Simulation summary

rev-vdW-DF2 run on AlCl3 adsorbed on TiN(111), with a full layer of NH in the places of the next N, coverage 1.08 per nm², intact (remark: an idealized termination; a bond of the surface opens) finished: shortest Al(adsorbate)-N(surface) bond length = 1.87 Å
r²SCAN+rVV10 run on monoclinic (P21/c) HfO2 with Al on 6.25% of the cation sites and compensating vacancies on 1.56% of the O sites, clamped to the polar phase's (001) plane at -2% biaxial strain, in its own lowest orientation, one quasi-random Hf30Al2O63 cell finished: mean Al charge state from Bader partitioning, positive for electron loss = 2.59 e, mean Hf charge state from Bader partitioning, positive for electron loss = 2.71 e, mean O charge state from Bader partitioning, positive for electron loss = -1.37 e
PBE0-D3(BJ)/SMD//B3LYP-D4 run on H₂SO₄-promoted Si–O hydrolysis in water of Si(OSiH₃)₂(CH₃)-OSiH₃ (a cluster model of low-k organosilicate glass), 3 additional explicit water molecules, 1 M preassociated etchant, associative pathway (remark: this method missed its lab check) finished: G_rel of the reactant complex (RC) at 25 °C, with the infinitely separated reactants set to zero = 28.0 kJ/mol, G(adduct intermediate) − G(separated reactants) at 25 °C = 88.9 kJ/mol, ΔG(TS2, Si–O cleavage + H transfer) vs. separated reactants at 25 °C = 90.8 kJ/mol, G(product complex) − G(separated reactants) at 25 °C = 36.6 kJ/mol
rev-vdW-DF2//r²SCAN+rVV10 run on amorphous Si3N4 with 4.3 NH2 and 4.3 NH per nm², etch step (*N)2(*NH)Si(NH2) + HF(g) → (*N)2(*NH)SiF + NH3(g) (HF replacing NH2, with a neighbouring group of the surface as the proton's relay), at the Si that starts bonded to N at 1.71, N at 1.71, N at 1.81 and N at 1.85 Å, whose 1.71 Å bond breaks, 1.16 nm² cell (remark: not checked against measurements; one patch of a glass that a learned potential made; one site of one small amorphous model; the surface is metastable, as it has a lower form) finished: E_ads = E(surface + reactant) − E(surface) − E(reactant) = -0.57 eV
PBE0-D3(BJ)//ωB97X-D3(BJ) run on reactant complex of the gas-phase reaction Mo(MeCp)(CO)2(NO) + C6H5OH → Mo(OC6H5)(CO)2(NO) + MeCpH, singlet; second reactant: a molecular model of a phenolic hydroxyl; surface modeled: an oxidised carbon mask, or a resist; MeCpH: 1-methylcyclopentadiene (remark: not checked against measurements) finished: enthalpy minus the summed enthalpies of the isolated reactants, all at 298 K = -35.1 kJ/mol
HSE06 on r²SCAN+rVV10 geometries run on unsupported 8-cation-layer (101) slab cleaved from ferroelectric o-HfO₂ (Pca21), P ∥ c, 3 × (O → NH) per face, 36 Å² cell (remark: not checked against measurements; includes the effect of the field from its faces' net charge; it may have no barrier to the lower form; only metastable) finished: slab excess energy over the bulk crystal and isolated NH₃ and H₂O at 0 K, divided by the combined area of both faces = 3.010 J m⁻², energy above the monoclinic bulk (space group P21/c), with NH₃ and H₂O referenced to the free molecules at 0 K = 927.1 meV per cation, ΔE per O → NH substitution vs. the bare slab (NH₃ in, H₂O out, negative if favorable) = 0.823 eV
B2GP-PLYP-D3(BJ)//ωB97X-D3(BJ) run on gas-phase dissociative electron attachment e⁻ + La(OMe)3 → La(OMe)2 + OCH3⁻ (remark: not checked against measurements) finished: thermodynamic threshold energy at 0 K = 3.10 eV
HSE06 on r²SCAN+rVV10 geometries run on planar-constrained hexagonal h-ZnO with 33.3% of the cations replaced by Mg, Zn₃₂Mg₁₆O₄₈ SQS supercell, one configuration, coherent with wurtzite (0001) at +1% biaxial strain (remark: not checked against measurements) finished: energy difference from the wurtzite film, E − E_film(wurtzite) = 184.0 meV per formula unit
r²SCAN+rVV10 run on a free-standing (101) film of 8 cation layers cut from polar orthorhombic (Pca21) Hf0.5Zr0.5O2, polar axis c, Hf and Zr in alternate planes, at -3% biaxial strain, with 1 × (OH⁻ added on the positive face and H⁺ added on the negative face) per 35 Å² cell (remark: not checked against measurements) finished: cation layer 1 effective coordination number (layers numbered from the +P face) = 5.2, cation layer 2 effective coordination number (layers numbered from the +P face) = 6.8, cation layer 3 effective coordination number (layers numbered from the +P face) = 6.8, cation layer 4 effective coordination number (layers numbered from the +P face) = 6.7, cation layer 5 effective coordination number (layers numbered from the +P face) = 6.7, cation layer 6 effective coordination number (layers numbered from the +P face) = 6.8
r²SCAN+rVV10 run on LaF3(0001), ligand transfer F* + SiBr4 → Br* + SiFBr3, which hands Br to a top La atom (originally bonded to 9 F), 1.33 nm² cell finished: ΔZPE of activation from the adsorbed state = 0.01 eV, zero-point correction to the apparent activation barrier, measured from the separated reactants = 0.03 eV, change in zero-point energy on adsorption, before reaction = 0.01 eV, ΔZPE of reaction (separated reactants → separated products) = 0.02 eV
DFT (r2SCAN) run on wurtzite AlN alloyed with Mg and Ta at 16.7% and 8.33% of the cation sites, respectively, (0001) film, +1% biaxial strain, one Al₃₆Mg₈Ta₄N₄₈ SQS, single-domain (remark: the same calculation in r2SCAN+rVV10 missed its lab check) finished: d33,eff of a clamped film along the film normal = 7.80 pm/V
r²SCAN ΔSCF on r²SCAN+rVV10 geometries run on a-Al₂O₃ (7.2 OH/nm²), surface O atom (bonded to H and Al, and to Si of the adsorbate; 0.1 Å below the adsorbate-free surface's top heavy atom) beside intact adsorbed Si2Cl6, coverage 0.90 × 10¹⁴ cm⁻² (remark: its lab check passed, but had no case like this; one small patch, and a learned potential made the glass; the surface is metastable, as it has a lower form; a bond of the surface opens) finished: oxygen 1s ionisation energy referred to the adsorbate-free surface's vacuum level after calibration against a single measured line = 538.75 eV, ΔEB(O 1s) relative to the substrate line = 2.72 eV, initial-state term of ΔEB(O 1s) relative to the substrate line = 2.25 eV, final-state (screening) contribution to the O 1s binding energy shift from the substrate line = 0.47 eV